Simulation summary

* Sr₂GaGeN (space group P2₁/m): r2SCAN meta-GGA G-modulus 36.5 GPa, Young's modulus 89.2 GPa, Poisson ratio 0.22, ρ 4.71 g/cm^3, bulk modulus under hydrostatic loading 51.8 GPa, elastic anisotropy (universal index) 0.34
* Ti₅AgZn₄ (space group P4/mmm): r2SCAN meta-GGA G-modulus 62.7 GPa, Young's modulus 159 GPa, Poisson ratio 0.27, ρ 6.44 g/cm^3, bulk modulus under hydrostatic loading 116 GPa, elastic anisotropy (universal index) 1.2